Calculations on Hf3GeO8 [I-42m] (on the lattice of Hf3SiO8) with HISS+SOC yield a calculated lowest direct bandgap of 7.613 eV, a G_Hill of 70.71 GPa, a polycrystalline Young's modulus (Hill) of 194.9 GPa, a c11 of 455.7 GPa, a c12 of 254.6 GPa and a c13 of 146.6 GPa.
With DFT (LDA), we obtain for monoclinic PtVTiS6 [Cm, #8] (-3% biaxial strain in the (010) plane) a cell volume per atom of 16 Å^3/atom.
With DFT-PBEsol, we obtain for cubic ordered Cs3Ta0.5Nb0.5Se4 [P-43m, #215] (on the lattice of Cs6TaNbPo8) a hole effective mass (harmonic mean over directions) of 1.900 m_e and a median photon energy hν for optical transitions of 5.090 eV.
With DFT-PBEsol, we obtain for monoclinic Cu4PtCo3 [P2/m, #10] (+0.8% biaxial strain in the (001) plane) a magnetization M of 0.6 μB per atom.
Calculations on hexagonal Co3N (no spin) with PBEsol+SOC (remark: doubtful: it includes the strain energy of another functional's geometry) yield an energy relative to the ferromagnetically initialized state of 18.12 meV per Co atom.
With PBE0, we obtain for MgZn2Cl6 [C2/m] (-2.25% biaxial strain in the (001) plane) a calculated lowest direct bandgap of 6.826 eV.
With PET-OMat-S (machine-learned potential), we obtain for Ru3Rh2Co7 [P3m1] (remark: without LO-TO splitting) a maximum zone-center phonon frequency (no LO-TO splitting) of 276 cm-1.
With DFT-PBEsol, we obtain for rhombohedral RbDySe2 [R-3m, #166] a cell volume per atom of 30 Å^3/atom.
Calculations on rhombohedral Cd3PbSeTe3 [R3m, #160] with LAK yield a m_e* of 0.17 m_e.
With DFT-PBEsol, we obtain for cubic Co7Zr [Fm-3m, #225] a minimum optical phonon frequency ω_min at the Γ point (imaginary modes negative) of 74.76 cm-1.
With DFT-r2SCAN, we obtain for cubic PtTi3 [Pm-3n, #223] (+0.75% shear strain between [110] and [001]) an average DOS within approximately ±0.2 eV of the Fermi level of 1.194 states/eV per atom, an energy relative to the unstrained structure of 0.149 meV/atom and a shearing stress (τ) of 0.397 GPa.
Calculations on tetragonal Cu5NiPt4 [P4/mmm, #123] (+1% biaxial strain in the (001) plane) with EAM (force field) (remark: doubtful: it relaxed to a cell whose proportions differ from the given one's by over 8%) yield a cell volume per atom of 13 Å^3/atom.
With PET-OMat-S (machine-learned potential), we obtain for tetragonal GaCu2Fe [P4/mmm, #123] a formation energy per atom of 0.0 eV atom⁻¹.
With DFT-r2SCAN, we obtain for triclinic ordered MgGeSb0.5P0.5As [P1, #1] a formation energy per atom of -0.3 eV atom⁻¹.
With MACE-MPA-0 (machine-learned potential), we obtain for monoclinic Zn7S5Se2 [C2/m, #12] (remark: without LO-TO splitting) a maximum zone-center phonon frequency (no LO-TO splitting) of 252 cm-1.
Calculations on MgCd3SSe3 [P3m1] (-1.5% biaxial strain in the (0001) plane) with DFT-PBEsol yield a m_e* of 0.11 m_e.